DFT results

(101) surface of α-cristobalite SiO2 with a single-silanol density of 4.9 nm⁻², surface O atom (bonded to 2 Si, and to Mg of the adsorbate; 1.7 Å below the adsorbate-free surface's top heavy atom) beside the adsorbed product of the step O-Mg(C5H5)* + H2O → O-Mg(OH)* + CpH (earlier: MgCp2 binds at O-H and loses Cp as CpH), coverage = 0.61/nm2 by r2SCAN on r2SCAN+rVV10 geometries (remark: the product may have lower forms) -> Bader charge of O (ground state) -1.64 e, Bader charge of O (with the core hole, counting its charge) -0.93 e
(001) surface of SnF4, ligand transfer F* + TiCl4 → Cl* + TiFCl3, which hands Cl to a top Sn atom (originally bonded to 6 F), 1.65 nm² slab cell by rev-vdW-DF2//r2SCAN+rVV10 (remark: not checked against measurements) -> adsorption energy before reaction (negative if bound) -0.25 eV, reaction energy (from the separated reactants to the separated products) -0.54 eV, reaction energy (from the separated reactants to the adsorbed products, before desorption) -0.90 eV, desorption energy of the gaseous product 0.36 eV
gas-phase dissociative ionization e⁻ + SiMe2(iBu) → SiMe(iBu) + CH3⁺ + 2 e⁻ by r2SCAN-D4//ωB97X-D3(BJ) (remark: not checked against measurements) -> thermochemical threshold energy at 0 K 12.93 eV
CHCO_ads on tungsten (110) by rev-vdW-DF2 -> shortest bond from adsorbate C to surface W 2.11 Å, shortest bond from adsorbate O to surface W 2.17 Å, C-H bond length within the adsorbate 1.10 Å, C-C bond length within the adsorbate 1.42 Å, C-O bond length within the adsorbate 1.30 Å
amorphous oxide of In and Zn in the atomic ratio 1:1, H atom (neighbours Zn at 1.69 Å (which has 3 O), In at 1.84 Å (5 O); nearest O at 2.45 and 2.54 Å) at interstitial H (charge -1; as H on metal; nearest metals Zn at 1.7 Å, In at 1.8 Å, Zn at 2.5 Å, In at 2.8 Å and Zn at 3.3 Å) by DFT (r2SCAN) (remark: such values missed their lab check, which had only other elements; a learned potential made the glass; usually not the lowest form at this charge) -> quadrupole coupling C_Q of ²H 0.080 MHz, field-gradient asymmetry η 0.06
Pt(CH3)2 adsorbed on Pt(111) by r2SCAN+rVV10//rev-vdW-DF2 (remark: the same calculation in rev-vdW-DF2 missed its lab check) -> formation energy (against Pt(s), CH4(g) and H2(g)) 1.28 eV
the (20-21)[1-210] symmetric tilt grain boundary in AlB2-type TiB2 by DFT (r2SCAN) -> radius of the largest interstitial hole, to the nearest nucleus 1.74 Å
gaseous RhCp(CO)(PMe3), name: carbonyl(cyclopentadienyl)(trimethylphosphine)rhodium by ωB97M-V//ωB97X-D3(BJ) (remark: not checked against measurements; the ion is at best metastable; a dipole-bound anion wouldn't show in this basis) -> adiabatic electron affinity -0.16 eV